First-principles data

Within RPBE ΔSCF on r2SCAN+rVV10 geometries, an I atom (bonded to Ti, and to Ir of the surface) of intact adsorbed TiI4 on Ir(111) surface with a 1/4 ML (2×2) oxygen overlayer in fcc hollow sites (coverage 0.98 per nm²) (remark: not checked against measurements; at best metastable, as a reacted form is lower; a bond of the surface opens) is found to have a core-level I 3d5/2 binding-energy shift (relative to I bonded to Ti in gaseous titanium tetraiodide, after adding the adsorbate-free surface's work function) of -1.71 eV. An I atom (bonded to Cu of the surface) of reacted SiH2I2 (split into H2ISi (on Cu and O) and I (on Cu)) on clean (111) surface of Cu$_{2}$O (coverage 0.81 per nm²) was studied in r2SCAN ΔSCF on r2SCAN+rVV10 geometries (remark: not checked against measurements; another termination may be more stable; the surface is metastable, as it has a lower form; includes a rearrangement of the slab; other products may be lower), where its E$_{B}$(I 3d5/2) − E$_{B}$(I 3d5/2, I bonded to Si in SiH$_{2}$I$_{2}$ gas) equals -2.30 eV, its I 3d5/2 binding-energy shift excluding final-state relaxation, relative to I bound to Si in gaseous SiH$_{2}$I$_{2}$ equals -0.26 eV and its core-hole screening part of the I 3d5/2 CLS relative to I bonded to Si in an isolated SiH$_{2}$I$_{2}$ molecule equals -2.04 eV. Within PBEsol ΔSCF on r2SCAN+rVV10 geometries, an I atom (bonded to 3 Pt of the surface; one of 2 alike) of reacted SiH2I2 (split into SiH (on Pt), H (on Pt) and 2 × I (on Pt)) on clean Pt(111) (coverage 0.94 per nm²) (remark: not checked against measurements; other products may be lower) is found to have an I 3d5/2 BE shift (after adding the work function of the surface without adsorbates, reference: I attached to Si in SiH$_{2}$I$_{2}$ vapor) of -1.18 eV. An I atom (bonded to H, and to 3 Rh of the surface) of intact adsorbed HI on clean Rh(111) (coverage 1.01 per nm²) was studied in RPBE ΔSCF on r2SCAN+rVV10 geometries (remark: not checked against measurements; at best metastable, as a reacted form is lower), where its I 3d5/2 BE shift (after adding the work function of the surface without adsorbates, reference: I attached to H in HI vapor) equals -1.81 eV. Within RPBE ΔSCF on r2SCAN+rVV10 geometries, an I atom (bonded to Hf, and to Ni of the surface; one of 2 alike) of intact adsorbed HfI4 on bare NiSi(010), in the setting Pnma, whose b is the shortest axis (coverage 0.89 per nm²) (remark: not checked against measurements; the thin slab distorts; the surface is metastable, as it has a lower form; partly dissociated, with a bond stretched by over 18%; at best metastable, as a reacted form is lower) is found to have an I 3d5/2 BE shift (after adding the work function of the surface without adsorbates, reference: I attached to Hf in HfI$_{4}$ vapor) of -2.31 eV.